Calculated properties

Within HSE06 hybrid DFT, N on O's site next to interstitial H in HfO2 (space group Pca21) (charge +1, spin 1/2, on the O site with 3 Hf at a mean 2.10 Å, about C1 symmetry, nucleus: Hf with 6 O at 2.05 to 2.20 Å, 1 N at 2.13 Å and 1 H at 2.56 Å, 2.13 Å from the atom with the most spin) (remark: this charge is never the stable one; the electron may be partly the host's own; the isotropic part lacks core polarization) is found to have a principal component of A(¹⁷⁷Hf) with the smallest absolute value of -14.5 MHz, a ¹⁷⁷Hf principal hyperfine coupling constant (middle by magnitude) of -18.2 MHz and a largest-magnitude principal value of the ¹⁷⁷Hf hyperfine tensor of -19.9 MHz.